Simulation summary

With r2SCAN meta-GGA, we obtain for hexagonal Ca2Th3Ge3C (space group P63/mcm) a density of 7.60 g/cm³, a cohesive energy of 5.35 eV/atom and a states at Fermi level of 0.178 per eV per atom.

With r²SCAN, against HSE06's band edges, we obtain for an Ag_i center in hafnon (hafnium(IV) silicate) a defect's donor level, below the conduction-band bottom of 1.95 eV, a defect's acceptor level, above the valence-band top of 5.30 eV and a defect's deepest level, from the nearer band edge of 1.95 eV.

With r2SCAN meta-GGA, we obtain for tetragonal barium rhodium hydride Ba2RhH6(110) (space group I4/mmm) an ionization energy of 4.24 eV.

With rev-vdW-DF2, we obtain for trigonal Bi2Ge2Te5 a volume of 31.2 Å³/atom.

With r²SCAN+rVV10, we obtain for Zn3MoO6 (space group P-421m) an energy of formation of -1.81 eV/atom.

Calculations on K3Na(SeO4)2 (space group C2/c) with r2SCAN meta-GGA yield an energy of formation of -1.54 eV/atom.

Calculations on orthorhombic strontium nickel tungsten oxide Sr4NiWO8 (space group Cmmm) with r2SCAN meta-GGA yield a volume of 13.8 Å³/atom.

With r2SCAN meta-GGA, we obtain for rhombohedral palladium ruthenium fluoride PdRuF6 (space group R-3) (remark: the magnetic order is undecided) a largest atomic moment of 1.34 μB and a magnetisation of 0.00 T.

Calculations on ZrTaSi3S (space group Cmcm) with r2SCAN meta-GGA yield a bulk modulus of 150 GPa.

With r2SCAN meta-GGA, we obtain for FeNi3 (space group I4/mmm) an energy of formation of -0.10 eV/atom.

Calculations on tetragonal magnesium tantalum nitride MgTaN2(100) (space group I41/amd) with r²SCAN+rVV10 yield a work function of 2.28 eV.

With r2SCAN meta-GGA, we obtain for the (101) surface of Dy2CuGa2O7 (space group Pnnm) (on: cation) an adsorption energy of H2O on a metal or metalloid ion of -1.19 eV and an adsorption energy of NH3 on a metal or metalloid ion of -1.08 eV.